Calculated properties

| compound | space group | theory | remark | result |
|---|---|---|---|---|
| MgAg2Zn10 | Fmmm | r²SCAN | - | imaginary part of the dielectric constant due to interband transitions at 3 eV 9.7; imaginary part of the dielectric constant due to interband transitions at 5 eV 2.2 |
| Ag2SnSe2 | C2/c | r2SCAN+rVV10 | - | reflectance at a wavelength of 450 nm 46 %; reflectance at a wavelength of 550 nm 52 %; reflectance at a wavelength of 633 nm 54 %; reflectance at a wavelength of 650 nm 53 % |
| AcCrO4Br | No. 12 | r2SCAN shifted to the HSE06 gap | - | index of refraction for b-polarized light (589 nm) 2.07; index of refraction at 589 nm for light polarized 3° from the c-axis 2.20; n(589 nm) nearly ⊥ bc 2.26 |
| Fe3NiPt2 | No. 12 | r²SCAN | - | Ni atomic magnetic moment μ(Ni) 0.85 Bohr magnetons; Pt atomic magnetic moment μ(Pt) 0.35 Bohr magnetons |
| Lu(IO3)3 | No. 14 | r²SCAN | - | electron effective mass 3.20 m_0 |
| C7H4O2SZn | No. 15 | r2SCAN+rVV10 | - | O 2p orbital occupancy per atom 4.8; occupied O 2p band center relative to the valence band maximum -4.05 eV; S 3p orbital occupancy per atom 4.5; occupied S 3p band center relative to the valence band maximum -2.31 eV |
| SmCuTeS | No. 61 | r²SCAN | - | m_h* (∥ c) 0.36 m_0; m_h* (∥ a) 0.91 m_0; hole eff. mass (b direction) 2.8 m_0 |
| Fe6Al2C | No. 123 | r²SCAN | - | second-order elastic constant C11 285 GPa; second-order elastic constant C12 89.2 GPa; second-order elastic constant C13 117 GPa; second-order elastic constant C33 217 GPa; second-order elastic constant C44 118 GPa; second-order elastic constant C66 36.3 GPa |
| Zr2AgAl2 | No. 127 | r²SCAN | - | volume-specific absorption cross-section σ_abs/V of a small sphere in H₂O (400–700 nm) 15 μm²/μm³; volume-specific absorption cross-section σ_abs/V of a small sphere in H₂O (700–1350 nm) 4.5 μm²/μm³ |
| BaAu2As2 | No. 12 | r²SCAN | - | formation enthalpy -0.58 eV atom⁻¹ |
| Ba2CrPuO6 | Fm-3m | r2SCAN+U | - | formation enthalpy -3.02 eV atom⁻¹ |
| Mg2ZrAl | P4/mmm | r²SCAN | - | reflectance at a wavelength of 450 nm 48 %; reflectance at a wavelength of 550 nm 50 %; reflectance at a wavelength of 633 nm 54 %; reflectance at a wavelength of 650 nm 53 % |
| LiYAc2S5 | Cmc21 | r²SCAN | - | average volume per atom 24.0 Å3/atom |
| MnRu | No. 221 | r²SCAN | - | formation enthalpy -0.12 eV atom⁻¹ |
| LaYZr2 | No. 99 | r²SCAN | - | principal component of the electric field gradient at the lanthanum site -3.40 ×10²¹ V/m²; asymmetry parameter of the electric field gradient at La 0.01; La NQCC (absolute value) 16.9 MHz; highest-frequency La NQR line 3.63 MHz; principal component of the electric field gradient at the yttrium site 0.48 ×10²¹ V/m²; asymmetry parameter of the electric field gradient at Y 0.04 |
| Pd3AgTe | No. 11 | r²SCAN | - | mean Bader effective charge Q_B of Pd -0.14 e; mean Bader effective charge Q_B of Ag 0.16 e; mean Bader effective charge Q_B of Te 0.27 e |
| La2Rh5Si2 | No. 123 | r²SCAN | metallic, and in good metals electrons carry most of the heat | bulk-to-shear modulus ratio 2.05; longitudinal sound velocity 4.92 km/s; transverse sound velocity 2.68 km/s; average sound velocity 2.99 km/s; Debye temp. 342 K; minimum phonon thermal conductivity 0.84 W m-1 K-1 |
| ScPO4 | No. 63 | r²SCAN | - | electron effective mass 1.50 m_0 |
| NiCuZnGa | P4mm | r²SCAN | - | Re ε_r at 633 nm wavelength -5.1; imaginary permittivity ε″ at 633 nm 8.6 |
| La6CBi2N | No. 225 | r2SCAN+rVV10 | - | imaginary part of the dielectric constant due to interband transitions at 3 eV 10; imaginary part of the dielectric constant due to interband transitions at 5 eV 9.5 |
| Y4Fe3Ga16 | No. 123 | r²SCAN | - | average volume per atom 17.6 Å3/atom |
| Cr4AlSi | No. 123 | r²SCAN | - | magnetic moment 0.13 μB/atom |
| Tl2Zn3RhF12 | No. 12 | r²SCAN | - | valence band effective density of states N_v at 300 K 1.5e+20 per cm³; VB1–VB2 splitting in the spin channel of the VBM 0.26 eV; energy separation between the spin-up and spin-down valence-band maxima 0.01 eV |
| Ca2CuAu3Al4 | No. 115 | r²SCAN | - | imaginary part of the dielectric constant due to interband transitions at 0.5 eV 114; imaginary part of the dielectric constant due to interband transitions at 0.75 eV 70; imaginary part of the dielectric constant due to interband transitions at 1 eV 35; imaginary part of the dielectric constant due to interband transitions at 1.25 eV 22; imaginary part of the dielectric constant due to interband transitions at 1.5 eV 17; imaginary part of the dielectric constant due to interband transitions at 2 eV 12 |